DFT results

| Compound | Case | Theory | Remark | ¹⁷O quadrupolar coupling constant C_Q [MHz] |
|---|---|---|---|---|
| amorphous InGaZnO₄ quenched at 3 K/ps | O atom (bonded to 1 In, 1 Ga and 2 Zn; 2.93 Å from the defect) at an O vacancy holding one H (charge +1; as H on metal; the missing O was bonded to 2 In, 1 Ga and 1 Zn; nearest metals Ga at 1.6 Å, Zn at 2.0 Å, In at 2.2 Å, In at 2.6 Å and Zn at 3.3 Å) | HSE06 on r²SCAN geometries | such values missed their lab check; a learned potential made the glass | -3.92 |